| Compound | Space group | Theory | Result |
|---|---|---|---|
| barium indium oxide Ba11In6O3 | I4/mcm, tetragonal | DFT (r2SCAN) | root-mean-square displacement of Ba along one axis at 298 K 0.137 Å; root-mean-square displacement of In along one axis at 298 K 0.131 Å; root-mean-square displacement of O along one axis at 298 K 0.127 Å |
| Mg2Cu intermetallic | Fddd, orthorhombic | DFT (r2SCAN) | root-mean-square displacement of Mg along one axis at 298 K 0.107 Å; root-mean-square displacement of Cu along one axis at 298 K 0.098 Å |
| NiTi2O10P2 | P2_1/c, monoclinic | r²SCAN+U | root-mean-square displacement of Ni along one axis at 298 K 0.070 Å; root-mean-square displacement of Ti along one axis at 298 K 0.063 Å; root-mean-square displacement of P along one axis at 298 K 0.061 Å; root-mean-square displacement of O along one axis at 298 K 0.086 Å |
| double perovskite RuErSr2O6 | - | DFT (r2SCAN) | root-mean-square displacement of Sr along one axis at 298 K 0.087 Å; root-mean-square displacement of Er along one axis at 298 K 0.060 Å; root-mean-square displacement of Ru along one axis at 298 K 0.053 Å; root-mean-square displacement of O along one axis at 298 K 0.089 Å |